First-principles data

## Zr4InGeN2 [P-6m2], neutral N vacancy, 32-atom cell
BEEF-vdW results
density of states within about 0.4 eV of the Fermi level: 0.517 states/eV per atom